First-principles data

Task: estimate the PBE0 result for Al4SnO8 (C2/m, no. 12).
Answer: calculated widest gap in the density of states around EF 6.136 eV and calculated energy gap between occupied and unoccupied states 6.136 eV

Task: estimate the PBEsol+D3(BJ) result for the (110) face of NaCl-type SnAs (t_film = 12.1 Å).
Answer: calculated band gap Eg 0.00 eV

Q: What does PBE0 give for the (11-20) face of YScInN3 (P3m1, no. 156) (t_film = 10.0 Å)?
A: The calculated lowest direct bandgap is 2.600 eV.

Q: What does BLYP give for AlInGaB3N3P3 (P3, no. 143) (remark: doubtful: it includes the strain energy of another functional's geometry)?
A: The formation enthalpy is -0.42 eV per atom.